compound  symmetry  case  method  remark  result
GdCu2Ge2(100) surface  I4/mmm  4.0 Å thick film  HSE06 hybrid DFT  doubtful: it includes the strain energy of another functional's geometry  surface formation energy 1.4 J m-2
CaAlF6  Fm-3m  -  r2SCAN meta-GGA  -  unit cell dimension a 8.077 Å
SrNi2Ge2(101) surface  I4/mmm  15.3 Å thick film  vdW-DF2  -  E_vac − EF 4.5 eV
GaAl4P4As  R3m  neutral Ga_As, simulation box of 70 atoms  r²SCAN+D3(BJ)-ATM  -  net μ_spin per cell 2 μ_B; maximum spin magnetic moment on a single atom 0.216 μ_B